Simulation summary

When BaIn2P2 (R-3m) is calculated with G0W0@r2SCAN (with r2SCAN's spin-orbit coupling added), the calculated G0W0+SOC direct band gap is 0.76 eV and the calculated energy of the minimum direct gap above Eg in G₀W₀ with SO coupling is 0.00 eV. We ran r²SCAN on Ag (Fm-3m) and found that its magnetic moment is 0.00 μB/atom. We ran r²SCAN on MnP5Si (#12) and found that its bulk modulus B0 is 134 GPa. We ran r2SCAN+rVV10 on the (11-20) surface of BiLaTe3 (#160) and found that its surface energy γ is 0.61 J m-2. We ran r2SCAN, harmonic on SrCuTeF (P4/nmm) (element: Te) and found that its lowest optical phonon frequency ω_opt(Γ) in r2SCAN (< 0 if imaginary) is -16 cm⁻¹, its r2SCAN frequency of the highest-lying Γ phonon before the LO-TO correction is 271 cm⁻¹, its lowest r2SCAN vibrational frequency among modes that double the unit cell (negative for an imaginary mode) is -30 cm⁻¹, its phonon ω_min (r2SCAN, negative if imaginary, else 0) is -30 cm⁻¹ and its phonon cutoff frequency from r2SCAN is 353 cm⁻¹. When o-B12C2Mg (temperature: 300) is calculated with r²SCAN, the largest principal value of the r2SCAN BTE lattice thermal conductivity tensor at 300 K is 47.89 W m-1 K-1, the directionally averaged lattice thermal conductivity κl at 300 K for a monoisotopic composition (Peierls–Boltzmann equation, r2SCAN) is 47.22 W m-1 K-1, the fractional four-phonon contribution to the inverse lifetime of heat-carrying phonons at 300 K from Boltzmann transport theory at the r2SCAN level is 4.0 %, the r2SCAN BTE mean free path Λ50 at 50% thermal conductivity accumulation at 300 K is 118.4 nm, the lattice thermal conductivity κa at 300 K from r2SCAN BTE calculations is 47.89 W m-1 K-1 and the r2SCAN lattice thermal conductivity κL in the b direction at 300 K from the phonon Boltzmann equation is 27.06 W m-1 K-1. When Ni2O6Sr3 (#139) is calculated with r²SCAN, the magnetic moment is 0.00 μB/atom. We ran HSE on GaInLa2O6 (#14) and found that its V/N is 12.9 Å³ per atom. We ran Boltzmann equation in r2SCAN+rVV10 on MgSb2Sn (#122) (temperature: 300) and found that its direction-averaged lattice contribution to the thermal conductivity at 300 K from Boltzmann transport theory at the r2SCAN level is 7.76 W m-1 K-1, its worst-direction phonon thermal conductivity kph at 300 K (Boltzmann transport, r2SCAN) is 7.72 W m-1 K-1, its lattice thermal conductivity anisotropy ratio κ_max/κ_min at 300 K (BTE, r2SCAN) is 1.02, its mean ratio of phonon line width to phonon frequency at 300 K (DFT-BTE, r2SCAN) is 0.93 % and its relative coherence contribution to the lattice thermal conductivity at 300 K (BTE, r2SCAN) is 0.98 %. When the (114) surface of Fe3Pt (#71) is calculated with r²SCAN, the E_vac − EF is 4.42 eV. We ran r2SCAN+DMFT at 600 K with a fixed double counting, paramagnetic, with an assumed rate for phonons on MoPt2-type CrNi2 (#71) (double counting: fixed, bands: r2scan, kelvin: 600) (remark: with mostly assumed scattering) and found that its ρ_DMFT(600 K) is 38 μΩ·cm. When GaLiPt (#164) is calculated with GGA-PBEsol, the magnetic moment is 0.00 μB/atom. When GaGeRu4TaTi (#123) is calculated with HSE, the calculated Eg (direct) is 0.51 eV, the crystal density is 11.48 g/cm3 and the energy relative to competing phases is 14 meV/atom. We ran r2SCAN+rVV10 on AsGa (#136) and found that its magnetic moment is 0.00 μB/atom. When CrO6Rh3 (#148) is calculated with r²SCAN, the V/N is 10.4 Å³ per atom. When CdRb2SnTe4 (#121) is calculated with r2SCAN+rVV10, the E_f is -0.80 eV/atom.